{"compound": "CuS2", "space_group": "Pa-3", "method": "r2SCAN meta-GGA", "average potential for lithium uptake down to 0.05 V [V]": 1.90, "gravimetric Li capacity (0.05 V lower cut-off) [mAh/g]": 945, "relative volume change upon reaction with lithium down to 0.05 V [%]": 131}
{"compound": "titanium sulfide Ti5S8", "space_group": "C2/m, no. 12", "method": "r2SCAN meta-GGA", "average potential for lithium uptake down to 0.05 V [V]": 0.96, "gravimetric Li capacity (0.05 V lower cut-off) [mAh/g]": 865, "relative volume change upon reaction with lithium down to 0.05 V [%]": 92}
{"compound": "Cu9S5", "space_group": "R-3m", "method": "r²SCAN+rVV10", "average potential for lithium uptake down to 0.05 V [V]": 1.93, "gravimetric Li capacity (0.05 V lower cut-off) [mAh/g]": 366, "relative volume change upon reaction with lithium down to 0.05 V [%]": 62}
{"compound": "Hf4Ni3P8", "space_group": "P-4m2", "method": "r2SCAN meta-GGA", "average potential for lithium uptake down to 0.05 V [V]": 0.59, "gravimetric Li capacity (0.05 V lower cut-off) [mAh/g]": 542, "relative volume change upon reaction with lithium down to 0.05 V [%]": 157}
{"compound": "hematite (Fe2O3)", "method": "r2SCAN meta-GGA", "average potential for lithium uptake down to 0.05 V [V]": 1.57, "gravimetric Li capacity (0.05 V lower cut-off) [mAh/g]": 1007, "relative volume change upon reaction with lithium down to 0.05 V [%]": 91}
{"compound": "nickel iron sulfide Ni3FeS4", "space_group": "C2/m, no. 12", "method": "r2SCAN meta-GGA", "average potential for lithium uptake down to 0.05 V [V]": 1.83, "gravimetric Li capacity (0.05 V lower cut-off) [mAh/g]": 595, "relative volume change upon reaction with lithium down to 0.05 V [%]": 97}